Calculated properties

When the Ru2AuAl3(1 1 0) surface (space group P4/mmm) (film thickness 10.9 Å) is calculated with PBEsol, the N(E) within ~0.2 eV of E_F is 0.358 states/eV per atom. We ran r2SCAN+SOC on the Ag3Cu(1 0 0) surface (space group P4/nmm) (film thickness 5.7 Å) and found that its N(E) within ~0.2 eV of E_F is 0.291 states/eV per atom. We ran HSE06 on the (10-10) surface of RhCu5 (space group R32) (7.6 Å film) and found that its N(E) within ~0.2 eV of E_F is 0.273 states/eV per atom. We ran PBEsol on the (110) surface of Y2ScZn (space group P4mm) (7.3 Å film) and found that its N(E) within ~0.2 eV of E_F is 1.645 states/eV per atom. When the (100) surface of Co2NiAl5 (space group I4mm) (5.9 Å film) is calculated with HSE06, the N(E) within ~0.2 eV of E_F is 0.409 states/eV per atom. When the ZrPd4Zn5(1 1 0) surface (space group P4/mmm) (film thickness 4.3 Å) is calculated with HSE06 (remark: doubtful), the N(E) within ~0.2 eV of E_F is 0.471 states/eV per atom. When Sc3Zr2N4 (space group R-3m) is calculated with vdW-DF3-opt2, the N(E) within ~0.2 eV of E_F is 0.334 states/eV per atom. We ran MGGAC on the ZrTa2C(1 0 0) surface (space group Cmmm) (film thickness 9.6 Å) and found that its N(E) within ~0.2 eV of E_F is 0.564 states/eV per atom. We ran HISS on the TaNiP(1 0 0) surface (space group Pnma) (film thickness 6.0 Å) and found that its N(E) within ~0.2 eV of E_F is 0.365 states/eV per atom. We ran r2SCAN+D3(BJ)-ATM on the (11-20) surface of Ti2Ta2Ru3Cu (space group R3m) (4.4 Å film) and found that its N(E) within ~0.2 eV of E_F is 0.937 states/eV per atom. We ran vdW-DF2 on the IrAl3(0 0 1) surface (space group Cmcm) (film thickness 16.9 Å) and found that its N(E) within ~0.2 eV of E_F is 0.317 states/eV per atom. We ran PBEsol on the Au5CuBi4(1 1 0) surface (space group I4) (film thickness 6.1 Å) (remark: doubtful) and found that its N(E) within ~0.2 eV of E_F is 0.410 states/eV per atom.